Computed values

freestanding (010)-oriented antipolar Pbca ZrO2 thin film with a thickness of 6 cation layers, indexed on a 10.1 × 5.3 × 5.1 Å cell, with 2 HF taken up on each face per 51 Å² cell by r²SCAN+rVV10 (remark: not checked against measurements) -> effective coordination number in cation layer 1 (counted from the surface, mean of both faces) 6.1, effective coordination number in cation layer 2 (counted from the surface, mean of both faces) 6.8, effective coordination number in cation layer 3 (counted from the surface, mean of both faces) 6.8
*CH3N(CH3)CH2CHNCH2 → *CH3N(CH3)CH2CHNCH + *H on NiAl(100) (Al-terminated) by harmonic transition-state theory on RPBE//rev-vdW-DF2 -> log10 of the forward rate constant in s⁻¹ (200 °C) 8.8, log10 of the forward rate constant in s⁻¹ (300 °C) 9.5, log10 of the forward rate constant in s⁻¹ (400 °C) 10.0, log10 of the backward rate constant in s⁻¹ (300 °C, per site at unit coverages) 8.2
HfO2 (Pca2_1), Ti-for-Hf substitution paired with a Si-for-Hf substitution, charge 0, C1 symmetry, local vibrational mode: the only one, mostly of atoms other than the defect's Si by DFT-r2SCAN (remark: may lie within the host's longitudinal optical band) -> share of the mode's kinetic energy (on an O 1.73 Å from the defect's Si) 0.29, share of the mode's kinetic energy (on a nearby O) 0.26, share of the mode's kinetic energy (on an O 1.86 Å from the defect's Si) 0.17, share of the mode's kinetic energy (on an O 1.71 Å from the defect's Si) 0.06
Ag at the Σ5 (001) twist GB in fcc Ir, substituting on the most compressed Ir site, one solute atom per 0.74 nm² by DFT-r2SCAN (remark: this method missed its lab check) -> segregation energy from a substitutional site in bulk Ir (negative if bound) -0.05 eV
zinc-blende GaAs (F-43m), Ga vacancy defect paired with a Se-for-As substitution, in its lowest form at each charge by DFT-HSE06 -> lowest principal value of the elastic dipole (positive if it expands the crystal) (charge -2, Fermi level at the valence band top) -6.1 eV, middle principal value of the elastic dipole (positive if it expands the crystal) (charge -2, Fermi level at the valence band top) -6.1 eV, highest principal value of the elastic dipole (positive if it expands the crystal) (charge -2, Fermi level at the valence band top) -5.2 eV
RhAl (Pm-3m), Cr on Rh's site, rich limits set by the pure elements or spontaneous vacancies, ignoring other compounds by DFT-r2SCAN (remark: not checked against measurements) -> solution energy (Rh-rich, Cr from bulk Cr) 1.96 eV, solution energy (Al-rich, Cr from bulk Cr) 0.18 eV
reaction intermediate of ScBr3 + Ga(CH3)3 → Sc(CH3)Br2 + Ga(CH3)2Br (ligand exchange, gas phase), singlet, with both the old and the new bonds by r²SCAN-D4//ωB97X-D3(BJ) (remark: not checked against measurements) -> enthalpy at 298 K relative to the separated reactants -125.5 kJ/mol
Si2N2O (Cmc21), B on Si's site next to B on Si's site, charge -1, spin 1/2, about C1 symmetry, nucleus: N with 1 B at 1.59 Å and 2 Si at 1.71 to 1.73 Å, 2.64 Å from the atom with the most spin by PBEsol on HSE06 geometries -> isotropic ¹⁴N hyperfine coupling a 5.61 MHz, axial ¹⁴N hyperfine coupling b (A∥ = a + 2b) 3.14 MHz, quadrupole coupling eQVzz/h of ¹⁴N -2.12 MHz, net spin on the atom (in its Voronoi cell) 0.063 electrons